DFT results

[HSE06] monoclinic CdSe₂Zn [Cm]: volume = 26.0 A^3/atom
[HSE06] cubic F₆InNb [Fm3̄m]: volume = 26.1 A^3/atom